Computed values

We ran rev-vdW-DF2 on C adatom on the Ir(211) surface with an initial CHC areal density of 3.7 nm⁻² (A = 1.09 nm²) (remark: the search may have missed a lower arrangement of the layer) and found that its minimum bond length from adsorbed-species carbon to surface iridium is 1.92 Å.